First-principles data

According to a mean-field microkinetic model on RPBE//rev-vdW-DF2 (worse than guessing on published processes), thermal ALD of Ru films on a Ru(0001) substrate by alternating pulses of Ru(η4-C4H6)(η6-C6H5Et) and H$_2$O (doses: 10 Pa for 2 s then 100 Pa for 10 s, with 5 s purges, PhEt: ethylbenzene) (remark: this model missed its lab check; the precursor already loosens a ligand as it lands; the model has no sink for the precursor's carbon, so any that stays limits growth) has a lowest temperature of the ALD window (scanned from 50 to 400 °C) of 375 °C.
At the a mean-field microkinetic model on r2SCAN+rVV10//rev-vdW-DF2 (worse than guessing on published processes) level, Rh growth on Rh(111) by thermal ALD from (1,3-cyclohexadiene)(ethylcyclopentadienyl)rhodium, CH$_3$CH$_2$I and H$_2$ dosed in that order (doses: 10 Pa for 2 s then 100 Pa for 10 s then 100 Pa for 10 s, with 5 s purges, chd: 1,3-cyclohexadiene) (remark: this model missed its lab check; the model has no sink for the precursor's carbon, so any that stays limits growth; the slab's lower magnetic state isn't used) shows a lowest temperature of the ALD window (scanned from 50 to 400 °C) of 300 °C.